First-principles data

DFT-r2SCAN run on NaLaThRuAsO2Te [P4/nmm] finished: r2SCAN logarithmically averaged phonon energy ħω_log = 13.6 meV, λ_L (clean limit, r2SCAN) = 156 nm, clean-limit coherence length (r2SCAN) = 108 nm, relative width of the superconducting gap distribution on the Fermi surface (r2SCAN functional) = 14 %, r2SCAN product λ⟨ω²⟩ of EPC constant and mean square phonon frequency = 219 meV²
DFT-r2SCAN run on MoTi7N8 [R3m, rhombohedral] finished: r2SCAN logarithmically averaged phonon energy ħω_log = 23.7 meV, λ_L (clean limit, r2SCAN) = 66 nm, clean-limit coherence length (r2SCAN) = 24 nm, relative width of the superconducting gap distribution on the Fermi surface (r2SCAN functional) = 24 %, r2SCAN product λ⟨ω²⟩ of EPC constant and mean square phonon frequency = 1098 meV²
DFT-r2SCAN run on MoLuC2 [P63/mmc, hexagonal] finished: r2SCAN logarithmically averaged phonon energy ħω_log = 26.7 meV, λ_L (clean limit, r2SCAN) = 66 nm, clean-limit coherence length (r2SCAN) = 10 nm, relative width of the superconducting gap distribution on the Fermi surface (r2SCAN functional) = 32 %, r2SCAN product λ⟨ω²⟩ of EPC constant and mean square phonon frequency = 1807 meV², thermodynamic critical field H_c at 0 K = 347 mT
DFT-r2SCAN run on Sn2CdCu5Te4Se4 [P-42m, tetragonal] finished: r2SCAN logarithmically averaged phonon energy ħω_log = 8.8 meV, r2SCAN product λ⟨ω²⟩ of EPC constant and mean square phonon frequency = 24 meV²
DFT-r2SCAN run on PbLa2Se [P4/mmm, tetragonal] finished: r2SCAN logarithmically averaged phonon energy ħω_log = 10.7 meV, λ_ep⟨(ħω)²⟩ = 17 meV²
DFT-r2SCAN run on OsAc3 [R-3c, rhombohedral] finished: r2SCAN logarithmically averaged phonon energy ħω_log = 6.3 meV, λ_ep⟨(ħω)²⟩ = 17 meV²
DFT-r2SCAN run on Zn2AuAg [Fm-3m, cubic] finished: r2SCAN logarithmically averaged phonon energy ħω_log = 8.0 meV, λ_L (clean limit, r2SCAN) = 26 nm, clean-limit coherence length (r2SCAN) = 4359 nm, r2SCAN product λ⟨ω²⟩ of EPC constant and mean square phonon frequency = 56 meV²
DFT-r2SCAN run on Zr2Se3 [R-3, rhombohedral] finished: r2SCAN logarithmically averaged phonon energy ħω_log = 11.8 meV, λ_L (clean limit, r2SCAN) = 91 nm, clean-limit coherence length (r2SCAN) = 309 nm, relative width of the superconducting gap distribution on the Fermi surface (r2SCAN functional) = 38 %, r2SCAN product λ⟨ω²⟩ of EPC constant and mean square phonon frequency = 114 meV²
DFT-r2SCAN run on Cu2GeSb [P-6m2, hexagonal] finished: r2SCAN logarithmically averaged phonon energy ħω_log = 9.8 meV, λ_L (clean limit, r2SCAN) = 33 nm, clean-limit coherence length (r2SCAN) = 588 nm, relative width of the superconducting gap distribution on the Fermi surface (r2SCAN functional) = 73 %, r2SCAN product λ⟨ω²⟩ of EPC constant and mean square phonon frequency = 89 meV²
DFT-r2SCAN run on Pt2PmB2C [I4/mmm, tetragonal] finished: r2SCAN logarithmically averaged phonon energy ħω_log = 21.3 meV, λ_L (clean limit, r2SCAN) = 54 nm, clean-limit coherence length (r2SCAN) = 27 nm, relative width of the superconducting gap distribution on the Fermi surface (r2SCAN functional) = 66 %, r2SCAN product λ⟨ω²⟩ of EPC constant and mean square phonon frequency = 1460 meV²
DFT-r2SCAN run on HfNb11In2Sb2 [Fmm2] finished: r2SCAN logarithmically averaged phonon energy ħω_log = 12.8 meV, λ_L (clean limit, r2SCAN) = 132 nm, clean-limit coherence length (r2SCAN) = 3 nm, relative width of the superconducting gap distribution on the Fermi surface (r2SCAN functional) = 26 %, r2SCAN product λ⟨ω²⟩ of EPC constant and mean square phonon frequency = 447 meV²
DFT-r2SCAN run on ScC [Pnma, orthorhombic] finished: r2SCAN logarithmically averaged phonon energy ħω_log = 36.6 meV, λ_L (clean limit, r2SCAN) = 127 nm, clean-limit coherence length (r2SCAN) = 231 nm, relative width of the superconducting gap distribution on the Fermi surface (r2SCAN functional) = 64 %, r2SCAN product λ⟨ω²⟩ of EPC constant and mean square phonon frequency = 804 meV²
DFT-r2SCAN run on NbTi2Hf3N6 [Cm, monoclinic] finished: r2SCAN logarithmically averaged phonon energy ħω_log = 24.5 meV, λ_L (clean limit) = 56 nm, clean-limit coherence length (r2SCAN) = 35 nm, relative width of the superconducting gap distribution on the Fermi surface (r2SCAN functional) = 32 %, r2SCAN product λ⟨ω²⟩ of EPC constant and mean square phonon frequency = 1016 meV²
DFT-r2SCAN run on Sn3AlSr2 [R3m, rhombohedral] finished: r2SCAN logarithmically averaged phonon energy ħω_log = 12.2 meV, r2SCAN product λ⟨ω²⟩ of EPC constant and mean square phonon frequency = 79 meV²
DFT-r2SCAN run on Zr5KN6 [P-3m1, trigonal] finished: r2SCAN logarithmically averaged phonon energy ħω_log = 26.9 meV, λ_L (clean limit, r2SCAN) = 62 nm, clean-limit coherence length (r2SCAN) = 35 nm, relative width of the superconducting gap distribution on the Fermi surface (r2SCAN functional) = 41 %, r2SCAN product λ⟨ω²⟩ of EPC constant and mean square phonon frequency = 1112 meV²
DFT-r2SCAN run on Ti2Pt15Sn3 [R-3m] finished: r2SCAN logarithmically averaged phonon energy ħω_log = 8.4 meV, λ_ep⟨(ħω)²⟩ = 26 meV²